crystal; space group; case; method; result
Sc4In3N7; R3m, no. 160; ε = -4.5% along [0001], all other strain components zero; PBEsol; low-frequency dielectric constant 36.7
V4InZnC2; P-6m2; -; r2SCAN; formation enthalpy -0.46 eV/atom
TaHfMo4; P-3m1; -; r2SCAN; formation enthalpy -0.04 eV/atom
BaPdN; P4_2/mmc, no. 131; -; PBEsol; formation enthalpy -0.52 eV/atom
MnCoPtNi; Pmmm, no. 47; -; r2SCAN; magnetization M 1.72 μB/atom
Cs2AgIrCl6; Fm-3m, no. 225; -; PBEsol; electron effective mass 0.37 m₀
Mg3CdTeS3; R3m; -; r²SCAN50; calculated band gap E_g 4.83 eV
InCdBiBr6; P312, no. 149; -; PET-OMAD-S (machine-learned potential); V/N 34.9 A^3/atom